Relaxed structures from a DFT study of these cases:
- C on Ga's site with added H near the interface of Si3N4 on the polar faces of GaN
- C on Ga's site near the interface of Si3N4 on the polar faces of GaN

They can include metastable forms and reference structures, such as a clean host or a free molecule. Learned potentials proposed many of the starting structures, and made any amorphous part.

A periodic cell (CGa74H22N146Si50), relaxed in r2SCAN:
293
Lattice="11.4786 0 0 -0.4415 11.4701 0 -0.2932 -0.2245 23.9293" pbc="T T T"
H 7.313 10.392 0.02
N 10.145 1.222 0.469
N 0.005 6.63 0.562
N 9.173 4.399 0.695
N 6.976 1.967 0.804
N 3.813 2.71 0.846
N 6.094 4.975 0.758
N 10.515 9.624 0.819
N 4.284 11.089 0.784
N 1.654 0.42 0.885
N 0.735 3.569 0.858
N 3.014 5.783 0.901
N 8.271 7.346 0.916
N 5.221 8.075 0.868
N 2.126 8.856 0.874
N 7.418 10.423 1.021
Ga 8.723 2.491 1.263
Ga 0.38 1.683 1.387
Ga 5.669 3.167 1.414
Ga 7.813 5.544 1.443
Ga 4.722 6.262 1.419
Ga 1.74 7.03 1.414
Ga 10.093 7.83 1.369
Ga 0.803 10.176 1.443
Ga 9.232 10.964 1.374
Ga 6.511 0.274 1.455
Ga 3.35 0.895 1.466
Ga 2.558 4.082 1.482
Ga 10.931 4.889 1.454
Ga 6.959 8.624 1.507
Ga 3.889 9.338 1.495
N 8.789 2.481 3.285
N 7.83 5.496 3.342
N 10.027 7.826 3.334
N 6.517 0.191 3.407
N 3.444 0.937 3.417
N 0.332 1.751 3.368
N 5.621 3.238 3.369
N 2.541 3.999 3.425
N 10.946 4.871 3.394
N 4.78 6.312 3.389
N 1.633 7.095 3.412
N 6.941 8.627 3.401
N 3.877 9.368 3.41
N 0.76 10.11 3.427
N 9.224 10.897 3.366
Ga 1.652 0.449 4.008
Ga 10.078 1.212 4.022
Ga 6.993 1.989 3.964
Ga 3.871 2.725 4.037
Ga 0.772 3.527 4.024
Ga 9.18 4.26 3.984
Ga 6.065 5.012 4.022
Ga 2.989 5.808 3.995
Ga 8.234 7.299 3.996
Ga 2.109 8.871 4.049
Ga 7.43 10.402 4.005
Ga -0.127 6.663 4.101
Ga 5.2 8.082 4.056
Ga 10.499 9.56 4.062
Ga 4.327 11.155 4.061
N 7.944 7.205 5.816
N 7.006 1.973 5.935
N 9.199 4.261 5.936
N 1.657 0.461 5.982
N 10.099 1.139 5.986
N 3.853 2.729 5.987
N 0.754 3.576 5.981
N 6.022 4.954 5.957
N 2.973 5.814 5.959
N 5.137 8.104 5.984
N 2.151 8.913 5.99
N 7.456 10.377 5.957
N 4.345 11.176 6.006
N -0.139 6.864 6.137
N 10.61 9.384 6.126
H 9.434 7.677 6.364
Ga 7.798 5.505 6.527
Ga 6.938 8.584 6.54
Ga 6.575 0.194 6.598
Ga 3.431 0.961 6.634
Ga 0.36 1.754 6.64
Ga 8.769 2.46 6.586
Ga 5.635 3.199 6.598
Ga 2.551 4.034 6.612
Ga 10.916 4.883 6.618
Ga 4.766 6.293 6.583
Ga 1.745 7.146 6.631
Ga 3.895 9.397 6.629
Ga 9.222 10.795 6.641
C 10.413 7.976 6.721
Ga 0.851 10.153 6.67
N 10.268 7.936 8.274
N 8.78 2.489 8.537
N 7.902 5.555 8.47
N 4.813 6.288 8.536
N 7.022 8.628 8.491
N 6.573 0.193 8.561
N 3.467 0.976 8.589
N 0.405 1.738 8.61
N 5.681 3.231 8.55
N 2.591 4.026 8.569
N 11.008 4.812 8.552
N 1.782 7.109 8.561
N 3.929 9.37 8.567
N 0.878 10.175 8.626
N 9.241 10.891 8.584
Ga 8.409 7.366 8.969
Ga 9.217 4.3 9.113
Ga 6.152 5.021 9.142
Ga 0.005 6.619 9.096
Ga 5.267 8.078 9.131
Ga 10.104 1.222 9.195
Ga 7.011 1.978 9.189
Ga 3.915 2.759 9.227
Ga 0.847 3.526 9.245
Ga 3.052 5.801 9.207
Ga 10.606 9.69 9.25
Ga 7.459 10.386 9.181
Ga 4.344 11.153 9.184
Ga 1.737 0.469 9.309
Ga 2.185 8.876 9.252
N 8.413 7.395 10.926
N 9.224 4.34 11.035
N -0.038 6.658 11.017
N 10.086 1.243 11.133
N 6.173 4.995 11.094
N 5.275 8.047 11.068
N 7.452 10.394 11.147
N 4.3 11.104 11.119
N 7.015 1.963 11.157
N 3.92 2.768 11.182
N 0.846 3.54 11.239
N 3.031 5.807 11.15
N 2.181 8.844 11.197
N 1.744 0.446 11.291
N 10.588 9.744 11.285
Ga 10.981 4.887 11.628
Ga 6.503 0.156 11.717
Ga 8.795 2.567 11.69
Ga 7.913 5.646 11.661
Ga 4.827 6.253 11.702
Ga 10.12 7.909 11.714
Ga 7.042 8.574 11.66
Ga 5.698 3.231 11.776
Ga 1.699 7.059 11.807
Ga 3.971 9.289 11.757
Ga 3.523 0.977 11.874
Ga 0.367 1.726 11.861
Ga 2.622 4.061 11.928
Ga 9.149 10.998 11.851
Ga 0.959 10.113 12.013
H 0.211 1.534 13.395
N 6.115 -0.02 13.544
H 3.828 1.141 13.461
N 8.965 2.953 13.539
N 10.815 5.21 13.563
N 8.112 5.788 13.585
N 5.032 6.098 13.598
N 10.016 7.831 13.611
N 7.005 8.274 13.559
N 1.416 7.129 13.729
N 4.078 8.681 13.74
N 2.962 4.277 13.802
N 9.038 -0.007 13.926
N 5.593 3.139 13.863
H 0.007 4.544 13.98
N 1.58 9.817 13.962
H 6.562 3.384 14.097
Si 9.168 4.579 14.054
Si 8.419 7.424 14.13
H 4.286 9.616 14.127
Si 5.516 7.608 14.181
Si -0.203 6.842 14.256
H 0.449 2.662 14.445
Si 4.568 4.647 14.356
Si 2.399 8.336 14.476
H 9.335 10.968 14.476
Si 5.592 1.318 14.559
Si 6.972 11.173 14.616
Si 8.842 1.715 14.7
N 0.555 3.403 15.144
N 7.261 1.373 15.265
Si 2.18 3.902 15.265
Si 0.9 10.593 15.255
N 1.522 0.801 15.505
N 9.213 4.34 15.723
N 10.674 10.638 15.678
N 3.37 2.731 15.847
N 8.478 7.855 15.842
N 4.659 0.447 15.899
N 10.099 1.836 15.904
N 5.706 7.646 15.895
N 6.601 10.169 15.924
N -0.38 6.787 16.007
N 4.714 4.825 16.088
Si 10.615 3.462 16.162
N 2.813 8.035 16.163
Si -0.103 0.8 16.282
Si 3.023 1.169 16.279
H 9.048 5.125 16.339
N 1.956 5.25 16.397
Si 7.049 8.582 16.438
Si 9.809 7.578 16.892
Si 4.385 7.918 16.894
N 1.293 10.019 16.897
Si 5.276 10.856 16.915
Si 4.539 3.333 16.981
H 6.422 2.051 17.064
Si 3.45 5.386 17.202
Si 0.503 5.747 17.151
Si -0.361 10.19 17.3
N 4.255 9.566 17.528
N 11.069 4.203 17.608
Si 2.517 9.157 17.602
N 5.695 2.35 17.72
H 6.81 6.033 17.832
N 2.59 1.344 17.927
N 10.304 8.907 17.938
N -0.146 0.308 18.005
N 9.396 6.426 18.082
N 4.069 6.691 18.099
N 6.852 0.111 18.174
N 3.494 3.993 18.198
N 7.09 8.756 18.152
H 2.046 0.601 18.339
N 0.604 6.739 18.589
H 8.741 2.127 18.654
Si 7.925 5.98 18.791
Si 2.668 2.722 18.937
Si 7.37 10.35 18.882
Si 10.059 3.875 19.049
N 9.642 2.194 19.121
Si 5.909 1.264 19.153
N 8.352 4.415 19.336
N 2.108 8.84 19.337
Si 10.36 0.673 19.423
Si 10.564 6.5 19.371
N 8.977 10.66 19.504
Si 10.107 9.283 19.643
Si 6.499 8.114 19.718
Si 4.274 6.267 19.826
Si 1.601 7.259 19.947
N 4.971 -0.077 19.954
N 1.297 3.017 19.974
N 3.812 2.287 20.117
N 10.925 4.965 20.076
N 5.423 4.89 20.17
N 7.495 6.848 20.244
N 2.562 5.851 20.277
N 9.896 7.758 20.317
N 4.892 7.913 20.274
N 6.635 9.743 20.318
N 6.397 2.463 20.373
Si 7.111 4.029 20.441
N 2.135 0.312 20.513
Si 1.118 4.643 20.623
N -0.031 9.877 20.596
Si 1.714 10.055 20.585
Si 3.769 0.73 20.799
Si 4.89 3.356 20.757
Si 4.775 9.727 20.806
N 10.98 0.924 21.143
Si 1.12 1.588 21.064
H -0.393 10.688 21.114
Si 8.69 7.358 21.471
H 0.156 8.22 21.528
N 0.697 7.357 21.571
N 3.131 9.867 21.679
Si 7.251 10.078 21.92
N 8.357 0.269 22.156
N 7.352 4.294 22.181
N 0.761 4.818 22.334
N 8.2 8.733 22.32
N 4.497 3.628 22.412
N 9.539 6.013 22.367
N 5.522 10.139 22.407
H 7.554 0.813 22.497
N 4.066 0.932 22.477
Si 9.795 1.243 22.514
N 10.109 3.018 22.532
N 1.656 2.288 22.554
H 5.481 6.113 22.557
Si -0.173 6.23 22.663
Si 8.959 4.384 22.848
Si 5.766 4.716 22.941
Si 4.042 10.819 22.963
Si 3.412 2.397 23.054
Si 0.363 3.343 23.061
H 10.158 9.396 23.727
H 7.947 7.265 23.833
H 4.939 7.893 23.777
H 1.865 8.625 23.78

A periodic cell (CGa74H22N146Si50), relaxed in r2SCAN:
293
Lattice="11.4786 0 0 -0.4415 11.4701 0 -0.2932 -0.2245 23.9293" pbc="T T T"
H 7.218 10.322 0.015
N 10.158 1.238 0.441
N 0.037 6.627 0.512
N 9.181 4.405 0.68
N 10.541 9.655 0.727
N 1.684 0.44 0.846
N 6.989 1.971 0.804
N 3.836 2.716 0.842
N 0.76 3.569 0.831
N 6.124 4.981 0.763
N 2.166 8.863 0.823
N 4.3 11.094 0.785
N 3.054 5.778 0.861
N 8.276 7.351 0.876
N 5.254 8.08 0.889
N 7.411 10.41 1.003
Ga 8.737 2.5 1.248
Ga 10.118 7.846 1.225
Ga 1.78 7.035 1.345
Ga 9.229 10.975 1.292
Ga 6.525 0.278 1.45
Ga 0.399 1.686 1.359
Ga 5.687 3.176 1.412
Ga 10.948 4.88 1.403
Ga 7.84 5.561 1.443
Ga 4.747 6.263 1.413
Ga 0.837 10.187 1.371
Ga 3.37 0.905 1.46
Ga 2.579 4.088 1.462
Ga 6.992 8.618 1.537
Ga 3.914 9.342 1.493
N 10.103 7.847 3.165
N 0.353 1.751 3.34
N 8.799 2.499 3.27
N 10.963 4.844 3.325
N 1.683 7.098 3.336
N 9.224 10.928 3.279
N 6.533 0.197 3.402
N 3.466 0.95 3.414
N 5.652 3.268 3.376
N 2.564 4.01 3.407
N 7.877 5.556 3.367
N 4.806 6.321 3.386
N 7.012 8.609 3.446
N 3.913 9.364 3.413
N 0.806 10.121 3.351
Ga -0.086 6.64 3.936
Ga 8.396 7.347 3.936
Ga 10.517 9.597 3.903
Ga 1.668 0.447 3.986
Ga 10.093 1.222 3.988
Ga 7.012 1.999 3.959
Ga 3.895 2.742 4.031
Ga 0.793 3.525 3.996
Ga 9.21 4.267 3.968
Ga 6.105 5.043 4.018
Ga 3.009 5.818 3.98
Ga 2.121 8.866 4.011
Ga 7.46 10.426 3.994
Ga 5.242 8.085 4.054
Ga 4.343 11.161 4.057
N 7.009 1.992 5.928
N 9.214 4.264 5.919
N 2.961 5.847 5.948
N -0.299 6.811 5.879
N 8.655 7.43 5.872
N 10.452 9.317 5.864
N 7.463 10.412 5.945
N 1.637 0.419 5.962
N 10.101 1.152 5.953
N 3.89 2.758 5.981
N 0.771 3.572 5.954
N 6.152 5.086 5.961
N 5.297 8.097 5.989
N 2.143 8.884 5.959
N 4.344 11.163 5.997
C 10.096 7.855 6.258
Ga 6.566 0.209 6.602
Ga 3.427 0.957 6.618
Ga 0.363 1.747 6.625
Ga 8.773 2.468 6.586
Ga 5.686 3.267 6.588
Ga 2.558 4.047 6.603
Ga 10.93 4.878 6.59
Ga 7.958 5.603 6.56
Ga 4.77 6.321 6.599
Ga 1.624 7.139 6.596
Ga 7.104 8.622 6.578
Ga 3.921 9.368 6.614
Ga 0.763 10.077 6.628
Ga 9.233 10.808 6.615
H 10.102 7.881 7.341
N 8.766 2.512 8.531
N 5.674 3.251 8.533
N 10.991 4.834 8.531
N 7.898 5.603 8.488
N 4.786 6.299 8.539
N 1.696 7.1 8.527
N 7.02 8.625 8.512
N 3.894 9.358 8.547
N 6.559 0.195 8.558
N 3.449 0.975 8.566
N 0.389 1.747 8.59
N 2.574 4.033 8.554
N 0.809 10.157 8.587
N 9.233 10.909 8.564
N 10.119 7.945 9.039
Ga 9.21 4.323 9.135
Ga 6.141 5.035 9.147
Ga 5.248 8.091 9.137
Ga 10.086 1.234 9.192
Ga 6.999 1.987 9.185
Ga 3.899 2.763 9.207
Ga 0.825 3.537 9.237
Ga 3.007 5.817 9.195
Ga -0.056 6.627 9.223
Ga 8.351 7.374 9.203
Ga 2.126 8.867 9.231
Ga 7.462 10.397 9.197
Ga 4.322 11.145 9.172
Ga 1.709 0.453 9.275
Ga 10.558 9.714 9.382
N 10.059 1.247 11.132
N 6.994 1.963 11.15
N 9.198 4.345 11.058
N 6.14 4.979 11.099
N 3.017 5.804 11.14
N -0.011 6.585 11.14
N 8.281 7.354 11.115
N 5.241 8.056 11.073
N 4.281 11.096 11.106
N 3.896 2.758 11.159
N 0.83 3.518 11.233
N 2.138 8.834 11.188
N 7.439 10.396 11.163
N 1.727 0.428 11.256
N 10.566 9.788 11.415
Ga 6.481 0.156 11.71
Ga 8.775 2.569 11.7
Ga 10.966 4.846 11.693
Ga 4.806 6.255 11.7
Ga 10.091 7.89 11.668
Ga 6.984 8.597 11.736
Ga 0.355 1.704 11.843
Ga 5.665 3.217 11.766
Ga 7.855 5.61 11.755
Ga 3.925 9.284 11.751
Ga 3.493 0.968 11.853
Ga 2.604 4.053 11.915
Ga 1.696 7.043 11.853
Ga 9.132 11.012 11.911
Ga 0.929 10.111 12.045
H 3.774 1.122 13.436
H 0.21 1.516 13.382
N 6.104 -0.011 13.542
N 8.937 2.945 13.557
N 10.784 5.182 13.617
N 5.014 6.099 13.598
N 9.995 7.803 13.608
N 6.978 8.29 13.621
N 8.065 5.762 13.67
N 2.95 4.266 13.794
N 1.41 7.12 13.768
N 4.061 8.673 13.751
N 9.022 -0.01 13.945
N 5.578 3.129 13.857
H -0.027 4.521 14.043
N 1.587 9.813 13.975
H 6.551 3.377 14.078
Si 9.14 4.564 14.107
Si 8.407 7.417 14.145
H 4.265 9.611 14.129
Si 5.495 7.603 14.205
Si 4.558 4.643 14.349
Si -0.225 6.834 14.259
H 0.448 2.646 14.458
Si 2.39 8.329 14.497
H 9.32 10.96 14.492
Si 5.591 1.32 14.568
Si 6.954 11.164 14.62
Si 8.827 1.708 14.719
N 0.554 3.38 15.164
N 7.246 1.364 15.282
Si 2.177 3.895 15.264
Si 0.899 10.588 15.261
N 1.52 0.796 15.508
N 10.673 10.631 15.682
N 3.37 2.726 15.845
N 9.195 4.303 15.772
N 4.654 0.444 15.902
N 10.093 1.822 15.914
N 5.694 7.635 15.917
N 8.475 7.858 15.857
N 6.586 10.165 15.931
N -0.387 6.782 16.016
N 4.71 4.822 16.083
Si 10.614 3.444 16.183
N 2.808 8.034 16.186
Si -0.103 0.793 16.281
Si 3.021 1.165 16.278
H 9.043 5.098 16.379
N 1.956 5.244 16.396
Si 7.041 8.578 16.439
Si 9.807 7.577 16.897
Si 4.38 7.919 16.913
N 1.292 10.023 16.906
Si 5.271 10.856 16.92
Si 4.541 3.33 16.977
H 6.422 2.046 17.062
Si 0.503 5.745 17.148
Si 3.451 5.383 17.2
Si -0.361 10.188 17.303
N 4.253 9.57 17.542
N 11.08 4.199 17.619
Si 2.515 9.161 17.608
N 5.697 2.349 17.719
H 6.813 6.033 17.837
N 2.599 1.337 17.928
N 10.306 8.906 17.946
N -0.143 0.307 18.007
N 9.399 6.426 18.089
N 4.07 6.683 18.107
N 6.858 0.111 18.176
N 3.5 3.989 18.196
N 7.089 8.757 18.155
H 2.048 0.598 18.337
H 8.746 2.13 18.648
N 0.61 6.737 18.587
Si 7.929 5.981 18.794
Si 2.675 2.718 18.932
Si 7.374 10.35 18.881
N 9.643 2.196 19.124
Si 10.065 3.877 19.053
Si 5.918 1.264 19.151
N 8.357 4.417 19.34
N 2.112 8.84 19.342
Si 10.363 0.675 19.418
Si 10.571 6.502 19.369
N 8.98 10.662 19.509
Si 10.114 9.287 19.647
Si 6.503 8.116 19.718
Si 4.28 6.265 19.827
Si 1.611 7.256 19.938
N 4.98 -0.075 19.957
N 1.299 3.013 19.961
N 3.81 2.292 20.125
N 10.932 4.968 20.077
N 5.431 4.891 20.172
N 7.5 6.851 20.247
N 2.569 5.846 20.271
N 9.905 7.76 20.319
N 4.897 7.913 20.278
N 6.639 9.745 20.319
N 6.4 2.463 20.371
Si 7.115 4.029 20.436
N 2.145 0.307 20.512
Si 1.131 4.641 20.604
N -0.026 9.878 20.607
Si 1.72 10.052 20.589
Si 3.778 0.732 20.798
Si 4.896 3.357 20.757
Si 4.783 9.727 20.806
N 10.99 0.928 21.136
Si 1.132 1.588 21.052
H -0.385 10.695 21.117
Si 8.697 7.363 21.464
H 0.171 8.222 21.517
N 0.712 7.358 21.556
N 3.14 9.866 21.685
Si 7.264 10.085 21.915
N 8.366 0.278 22.148
N 7.361 4.295 22.176
N 0.783 4.817 22.313
N 8.208 8.737 22.317
N 4.515 3.63 22.416
N 9.549 6.016 22.355
N 5.533 10.14 22.41
H 7.563 0.818 22.492
N 4.079 0.933 22.477
Si 9.804 1.256 22.493
N 1.675 2.29 22.539
N 10.121 3.03 22.517
H 5.493 6.117 22.564
Si -0.156 6.224 22.627
Si 8.968 4.391 22.831
Si 5.783 4.718 22.94
Si 3.427 2.399 23.048
Si 0.383 3.345 23.037
Si 4.053 10.822 22.961
H 10.198 9.46 23.635
H 1.938 8.642 23.73
H 7.882 7.271 23.797
H 4.993 7.908 23.798

A periodic cell (CGa74H22N146Si50, charge +2), relaxed in r2SCAN:
293
Lattice="11.4786 0 0 -0.4415 11.4701 0 -0.2932 -0.2245 23.9293" pbc="T T T"
Ga 9.766 7.999 0.036
H 7.165 10.328 0.073
N 0 6.7 0.427
N 10.148 1.254 0.481
N 10.513 9.707 0.642
N 9.176 4.435 0.718
N 6.986 1.976 0.825
N 6.111 4.987 0.793
N 8.135 7.332 0.832
N 4.296 11.091 0.805
N 1.639 0.419 0.911
N 3.821 2.715 0.859
N 0.74 3.608 0.851
N 3.001 5.814 0.913
N 5.229 8.094 0.942
N 2.128 8.888 0.89
N 7.401 10.404 1.055
Ga 8.733 2.512 1.274
Ga 9.214 10.99 1.349
Ga 0.385 1.713 1.393
Ga 5.672 3.176 1.43
Ga 10.941 4.972 1.413
Ga 4.712 6.272 1.434
Ga 1.699 7.066 1.374
Ga 6.508 0.291 1.483
Ga 3.345 0.898 1.469
Ga 2.564 4.1 1.476
Ga 7.824 5.555 1.522
Ga 3.884 9.352 1.529
Ga 0.781 10.167 1.463
Ga 6.955 8.629 1.629
H 10.091 7.859 2.418
N 8.784 2.511 3.292
N 9.213 10.922 3.343
N 6.514 0.205 3.429
N 3.446 0.952 3.426
N 0.332 1.77 3.368
N 5.636 3.273 3.392
N 2.548 4.014 3.421
N 10.947 4.893 3.362
N 7.864 5.578 3.445
N 4.783 6.327 3.409
N 1.624 7.107 3.395
N 10.054 7.873 3.43
N 3.888 9.372 3.447
N 0.752 10.12 3.44
N 7.002 8.605 3.53
Ga 1.651 0.467 4.01
Ga 10.077 1.239 4.015
Ga 6.994 2.009 3.98
Ga 3.876 2.744 4.042
Ga 0.778 3.543 4.009
Ga 9.202 4.269 3.997
Ga 6.072 5.042 4.045
Ga 2.983 5.822 3.989
Ga 7.432 10.443 4.037
Ga -0.103 6.643 4.097
Ga 8.343 7.345 4.116
Ga 5.205 8.086 4.088
Ga 2.103 8.872 4.05
Ga 10.49 9.632 4.077
Ga 4.32 11.171 4.081
N 6.992 1.998 5.944
N 9.201 4.258 5.941
N 1.626 0.426 5.983
N 10.088 1.155 5.976
N 3.875 2.758 5.992
N 0.759 3.574 5.966
N 6.129 5.083 5.982
N 2.949 5.845 5.959
N 5.275 8.096 6.016
N 2.138 8.89 5.988
N 7.439 10.426 5.976
N 4.326 11.171 6.016
N -0.33 6.835 6.093
N 8.654 7.444 6.092
N 10.434 9.307 6.087
Ga 6.539 0.225 6.622
Ga 3.414 0.964 6.639
Ga 0.353 1.749 6.642
Ga 8.754 2.46 6.602
Ga 5.663 3.263 6.607
Ga 2.547 4.044 6.615
Ga 10.912 4.84 6.627
Ga 7.927 5.562 6.596
Ga 4.753 6.317 6.618
Ga 1.653 7.146 6.628
C 10.086 7.87 6.615
Ga 7.055 8.651 6.618
Ga 3.914 9.38 6.634
Ga 0.785 10.094 6.662
Ga 9.192 10.837 6.656
N 10.09 7.874 8.175
N 8.754 2.487 8.542
N 5.658 3.24 8.548
N 10.978 4.79 8.549
N 7.872 5.558 8.505
N 1.708 7.099 8.542
N 6.993 8.634 8.532
N 6.539 0.198 8.571
N 3.431 0.967 8.584
N 0.38 1.733 8.601
N 2.567 4.023 8.563
N 4.773 6.292 8.552
N 3.894 9.36 8.561
N 0.813 10.141 8.603
N 9.202 10.901 8.585
Ga 8.345 7.355 9.044
Ga 9.194 4.287 9.141
Ga -0.077 6.613 9.061
Ga 10.084 1.228 9.21
Ga 6.983 1.983 9.203
Ga 3.889 2.753 9.228
Ga 6.113 5.019 9.166
Ga 3.003 5.799 9.21
Ga 5.229 8.08 9.154
Ga 2.143 8.863 9.242
Ga 10.539 9.674 9.228
Ga 7.427 10.405 9.214
Ga 4.31 11.147 9.195
Ga 1.697 0.449 9.298
Ga 0.831 3.516 9.254
N 9.2 4.335 11.049
N -0.077 6.661 10.986
N 8.379 7.387 10.964
N 10.067 1.241 11.139
N 6.146 4.99 11.107
N 3.003 5.804 11.145
N 5.254 8.044 11.079
N 4.279 11.096 11.123
N 6.996 1.962 11.16
N 3.899 2.758 11.175
N 0.83 3.535 11.239
N 2.159 8.837 11.179
N 7.429 10.396 11.162
N 1.714 0.43 11.267
N 10.555 9.73 11.26
Ga 10.963 4.884 11.624
Ga 6.477 0.159 11.728
Ga 8.776 2.561 11.705
Ga 7.883 5.633 11.692
Ga 4.797 6.25 11.713
Ga 10.098 7.904 11.721
Ga 7.016 8.579 11.683
Ga 5.672 3.218 11.783
Ga 1.669 7.057 11.791
Ga 3.946 9.285 11.764
Ga 3.488 0.966 11.88
Ga 0.352 1.717 11.862
Ga 2.61 4.054 11.933
Ga 9.132 10.996 11.862
Ga 0.936 10.103 12
H 0.216 1.517 13.397
H 3.74 1.106 13.452
N 8.965 2.946 13.548
N 6.121 -0.008 13.557
N 10.816 5.203 13.556
N 8.109 5.779 13.605
N 5.031 6.094 13.603
N 10.018 7.824 13.613
N 7.006 8.274 13.572
N 1.418 7.119 13.714
N 4.079 8.677 13.74
N 2.982 4.259 13.8
N 9.05 -0.017 13.924
N 5.606 3.122 13.866
N 1.578 9.805 13.945
H 0.015 4.539 13.966
H 6.581 3.371 14.078
Si 9.173 4.572 14.063
Si 8.422 7.418 14.136
H 4.282 9.611 14.13
Si -0.197 6.833 14.246
Si 5.519 7.603 14.187
H 0.468 2.66 14.438
Si 4.587 4.636 14.359
Si 2.401 8.325 14.469
H 9.349 10.958 14.475
Si 5.634 1.323 14.592
Si 6.986 11.163 14.618
Si 8.862 1.707 14.709
N 0.576 3.399 15.138
Si 0.916 10.593 15.241
N 7.288 1.362 15.288
Si 2.205 3.883 15.264
N 1.547 0.799 15.504
N 9.236 4.335 15.731
N 10.691 10.641 15.67
N 8.494 7.852 15.845
N 4.69 0.444 15.913
N 10.122 1.831 15.907
N 3.4 2.718 15.853
N 5.722 7.639 15.898
N 6.622 10.165 15.932
N -0.357 6.776 15.995
N 4.75 4.807 16.092
Si 10.639 3.455 16.158
N 2.828 8.029 16.16
Si -0.076 0.8 16.277
Si 3.051 1.154 16.279
H 9.084 5.126 16.341
N 1.992 5.234 16.393
Si 7.064 8.579 16.437
Si 9.835 7.572 16.876
Si 4.399 7.909 16.89
N 1.314 10.017 16.883
Si 5.303 10.847 16.926
Si 4.578 3.313 16.985
H 6.465 2.035 17.088
Si 0.536 5.735 17.127
Si 3.485 5.364 17.202
Si -0.337 10.187 17.284
N 4.277 9.558 17.528
N -0.378 4.193 17.607
Si 2.54 9.16 17.588
N 5.734 2.334 17.74
H 6.832 6.003 17.795
N 2.633 1.311 17.933
N 10.334 8.9 17.927
N -0.118 0.299 18.005
N 9.423 6.414 18.063
N 4.1 6.675 18.096
N 6.888 0.088 18.206
N 3.534 3.972 18.205
N 7.108 8.752 18.156
H 2.067 0.579 18.333
H 8.784 2.11 18.638
N 0.64 6.727 18.563
Si 7.951 5.948 18.746
Si 2.717 2.691 18.935
Si 7.414 10.333 18.908
Si 10.091 3.861 19.044
N 9.671 2.183 19.133
Si 5.95 1.251 19.176
N 8.383 4.405 19.338
Si 10.605 6.481 19.334
N 2.143 8.834 19.33
Si 10.397 0.666 19.421
N 9.023 10.647 19.524
Si 10.159 9.279 19.625
Si 6.515 8.096 19.693
Si 4.304 6.244 19.816
Si 1.648 7.244 19.905
N 5.033 -0.109 19.998
N 1.344 2.989 19.969
N 3.864 2.258 20.122
N 10.956 4.958 20.075
N 5.456 4.876 20.183
N 2.594 5.828 20.249
N 7.508 6.82 20.206
N 9.936 7.743 20.284
N 4.922 7.897 20.278
N 6.44 2.452 20.399
Si 7.139 4.024 20.442
N 6.728 9.684 20.369
N 2.179 0.289 20.533
Si 1.17 4.62 20.581
N 0.007 9.858 20.612
Si 1.758 10.034 20.591
Si 3.816 0.706 20.816
Si 4.927 3.339 20.773
Si 4.815 9.691 20.835
Si 1.162 1.57 21.07
H -0.353 10.68 21.113
N 11.014 0.922 21.157
Si 8.713 7.296 21.363
N 0.755 7.343 21.518
H 0.214 8.209 21.492
N 3.178 9.843 21.702
Si 7.31 10.041 21.968
N 8.414 0.214 22.206
N 7.379 4.311 22.192
N 0.827 4.786 22.292
N 4.529 3.618 22.43
N 9.567 6.06 22.382
N 8.309 8.63 22.382
N 5.576 10.09 22.45
N 4.106 0.917 22.498
Si 9.83 1.249 22.517
N 10.122 3.033 22.541
H 7.61 0.737 22.578
N 1.684 2.267 22.568
H 5.506 6.116 22.585
Si -0.062 6.206 22.594
Si 8.969 4.376 22.872
Si 5.788 4.712 22.964
Si 4.078 10.803 22.983
Si 3.441 2.384 23.064
Si 0.399 3.341 23.054
H 10.386 9.897 23.649
H 1.88 8.684 23.796
H 7.362 7.056 23.857
H 4.985 7.943 23.853
